First-principles data

According to r²SCAN, Cl substituting for Te (site 2 of 3) in a sheet of Bi2Te3 (1 in 18) has an a-axis lattice constant of 4.440 Å, a lattice parameter b of 11.05 Å, a thickness between the outermost atoms of 6.468 Å, an average distance from the dopant site to its 3 nearest neighbors of 2.999 Å and a relative variation of the area per atom of 1.292 %.
According to PET-MAD-S 1.6 (machine-learned potential), a (110) slab of PdAuAgCu (P4mm) (film thickness 6.1 Å) has an E_surf of 1.34 J/m2.
At the r²SCAN+D3(BJ) level, a Ta dopant on a Hf site (13-fold site) in Hf3Te2 (I4/mmm) (1/15 substitution) shows a substitution energy E_sub of 0.95 eV.
According to N12, a Hf dopant on an Y site in Y2RuNi (P4/mmm) (1/16 substitution) has a substitution energy E_sub of -0.53 eV.